{"formula": "hydroxylated α-cristobalite SiO2(101) with 4.9 single silanols per nm²", "case": "etch step (*O)3Si(OH) + HCl(g) + H2O(g) → (*O)3SiCl + H2O(g) + H2O(g) (HCl replacing OH, with H2O as the proton's relay), surface area of 1.63 nm² per cell", "xc": "RPBE//r2SCAN+rVV10", "remark": "not checked against measurements", "co-adsorption energy of both molecules before reaction (negative if bound) [eV]": -0.45, "net reaction energy including product desorption, relative to the separated reactants [eV]": 0.13, "reaction energy to the adsorbed products, referenced to the separated reactants, excluding desorption [eV]": 0.22, "total desorption energy of both volatile products [eV]": -0.09}